According to ωB97M-V//r²SCAN+rVV10 with a CCSD(T) cluster correction, the reaction SnH4(g) + H* → SnH3* + H2(g) (exchange with a surface group; the molecule's Sn atom gives one of its own H atoms to the leaving group, and takes the surface's) at a surface Si atom on H-passivated Si(001)-(2×1) (2.36 nm² slab cell) (remark: not checked against measurements) has an adsorption energy before reaction (negative if bound) of -0.32 eV, a reaction energy (from the separated reactants to the separated products) of -0.49 eV, a reaction energy (from the separated reactants to the adsorbed products, before desorption) of -0.53 eV and a desorption energy of the gaseous product of 0.04 eV.
At the rev-vdW-DF2//r²SCAN+rVV10 level, the etch step (*O)3Si(SH) + H2O(g) → (*O)3Si(OH) + H2S(g) (H2O replacing SH) on α-cristobalite SiO$_2$(101) surface with 4.9 single silanols/nm² (periodic slab with a lateral area of 1.63 nm²) (remark: not checked against measurements) shows an adsorption energy before reaction (negative if bound) of -0.70 eV, a reaction energy (from the separated reactants to the separated products) of -0.44 eV, a reaction energy (from the separated reactants to the adsorbed products, before desorption) of -0.77 eV and a desorption energy of the gaseous product of 0.33 eV.
According to RPBE//r²SCAN+rVV10, the reaction C2H4(g) → C2H4* (addition to dangling bonds; one C atom bonds to each site) at the two atoms of one dimer (bare Ge and bare Ge) on Si(001)-(2×1):H surface, apart from the reacting sites (2.36 nm² slab cell) (remark: not checked against measurements) has an adsorption energy before reaction (negative if bound) of -0.08 eV and a reaction energy (from the separated reactants to the product) of -0.79 eV.